Simulation summary

Ru at the coincidence interface of Ir(111) with N-terminated WC-type TaN(0001), one solute atom per 1.02 nm², matched at 16:13 surface cells, rotated by 13.9°, TaN strained by 2.7% and 2.7% by RPBE (remark: not checked against measurements; an idealized interface, with no sites tried inside the TaN) → segregation energy from a substitutional site in bulk Ir (negative if bound) (most stable site) -0.08 eV
Re_5 cluster on the clean wurtzite ZnO(10-10) surface by r2SCAN+rVV10 (remark: this method missed its lab check; reactions weren't searched for, so a lower one may exist) → energy of a form that breaks surface bonds, relative to the lowest intact form -2.31 eV
AsH3 on alpha-cristobalite SiO2(101) bearing 4.9 surface F per nm², molecularly adsorbed at 0.61 per nm² by r2SCAN+rVV10 (remark: not checked against measurements) → adsorption energy (negative if bound) -0.24 eV
GaF3(01-12) at its fivefold site, reaction Ga* + 3 F* + Htfac(g) → Ga vacancy + GaF2(tfac)(g) + HF(g) (tfac = trifluoroacetylacetonate) at a top Ga atom (originally bonded to 5 F), 2.01 nm² cell by r2SCAN+rVV10 (remark: this method missed its lab check on which materials etch) → overall reaction energy per atom removed 3.82 eV
cubic Y2O3 (Ia-3, No. 206), Hf_Y-Ge_Y complex, charge -1, spin 1/2, on the Y site with 6 O at a mean 2.28 Å and the Y site with 6 O at a mean 2.28 Å, about C1 symmetry, nucleus: Hf with 6 O at 1.97 to 2.22 Å, part of the defect, 3.86 Å from the atom with the most spin by HSE06 (remark: the isotropic part lacks core polarization) → principal ¹⁷⁷Hf hyperfine value (smallest in size) -0.67 MHz, principal ¹⁷⁷Hf hyperfine value (middle in size) -0.82 MHz, principal ¹⁷⁷Hf hyperfine value (largest in size) -0.87 MHz
tetragonal (P42/nmc) Hf0.75Zr0.25O2 with Y on 12.5% of the cation sites and compensating vacancies on 3.12% of the O sites, stress-free, one quasi-random Hf21Zr7Y4O62 cell by r2SCAN+rVV10 (remark: this method missed its lab check) → mean static permittivity (at fixed strain) 35.6, lowest principal static permittivity (at fixed strain) 24.4, middle principal static permittivity (at fixed strain) 36.7, highest principal static permittivity (at fixed strain) 45.7
otherwise H-terminated Si(110), reaction H2O(g) → OH* + H* (dissociative adsorption) at two top atoms that face each other across a trough (bare Si and bare Si), periodic surface cell, 1.25 nm² by r2SCAN+rVV10 → zero-point correction to the adsorption energy before reaction 0.03 eV, zero-point correction to the reaction energy (from the separated reactants to the product) 0.01 eV
Ga dangling bond (backed by two As and one O) with added OH near the interface of Al2O3 on cation-terminated In0.5Ga0.5As(001), bottom cation-terminated (001) In0.5Ga0.5As/Al2O3 interface #2, site 0.3 Å into In0.5Ga0.5As by r2SCAN (remark: one site in one model; shallow levels aren't counted; a lower structure may be missing; the passivant also bonds to other atoms) → stable charge across the gap of In0.5Ga0.5As 0.00 e
wurtzite AlN (P63mc), Ge on Al's site next to Ge on Al's site, charge 0, atom: Ge with 3 N at 2.00 to 2.01 Å, part of the defect by HSE06 ΔSCF on r2SCAN geometries (remark: such values missed their lab check) → core-level Ge 2p binding-energy shift (relative to Ge on Al's site at charge +1) -2.18 eV
TaN (P-62m, No. 189), interstitial vanadium diffusion by r2SCAN → Bader charge of V (at the transition state) 0.91 e, magnetic moment of V (at the transition state) 0 μB, relaxation volume (at the transition state) 16.6 Å³, shortest V-N distance (at the transition state) 2.07 Å, shortest V-Ta distance (at the transition state) 2.19 Å
amorphous In-Ga-Zn oxide (In:Ga:Zn = 4:1:1), O atom (bonded to 3 In; 3.13 Å from the defect) at an O vacancy holding one H (charge -1; as H on metal; the missing O was bonded to 4 In; nearest metals In at 1.6 Å, In at 2.0 Å, In at 2.3 Å, In at 2.7 Å and In at 3.8 Å) by r2SCAN (remark: not checked against measurements; a learned potential made the glass; it may ionize in a larger cell; metals trap two of the electrons, and in HSE06 such forms are almost never as stable as charge +1; without the cell's charged background, about 0.2 eV higher per unit of positive charge; with the core hole its sign may differ) → initial-state O 1s binding-energy shift (relative to its element's mean in the defect-free film) -0.37 eV, initial-state O 1s binding-energy shift (relative to the same atom without the defect) 0.18 eV
single Bi adatom on monolayer WS2 by r2SCAN+rVV10 → distance to the nearest S atom (at the easiest hop's saddle) 3.56 Å, height above the clean surface's outermost atom (at the easiest hop's saddle) 3.23 Å, Bader charge (at the easiest hop's saddle) 0.09 e, magnitude of its Hirshfeld spin moment (at the easiest hop's saddle) 2.72 μB
polar Pca2_1 ZrO2(001) slab between the (110) faces of two molybdenum electrodes shorted together, 8 cation planes thick, electrodes of bcc molybdenum strained to match the film, sharp single-domain model, polarization counted from cubic fluorite, 1/2 O removed and 1/2 N added for every outermost cation at the top interface, polarized toward the top interface by r2SCAN+rVV10 (remark: not checked against measurements; includes any change in the interface's reconstruction) → energy change from the stoichiometric interface (relative to O2 and N2 at 0 K, uncorrected) 2.12 eV per O replaced
gaseous Ca(OH), name: hydroxocalcium by binary-encounter-Bethe (BEB) theory on G0W0 levels//ωB97X-D3(BJ) (remark: this method missed its lab check) → peak total electron-impact ionization cross section 6.97 Å²
monoclinic ZrO2, Nb_Zr-Cl_O complex, charge -1, spin 1/2, on the O site with 3 Zr at a mean 2.09 Å, about C1 symmetry, nucleus: Nb with 6 O at 2.12 to 2.34 Å and 1 Cl at 2.39 Å, part of the defect and with the most spin by DD-PBE0 on HSE06 geometries (remark: not checked against measurements) → quadrupole coupling eQVzz/h of ⁹³Nb 38.9 MHz
Al on Se's site in free-standing monolayer 1T-PtSe2 by HSE06 (remark: depends on the cell's size; a hybrid suits the metal reservoir poorly; not checked against measurements) → formation energy when neutral (from fcc Al and solid Se) 1.01 eV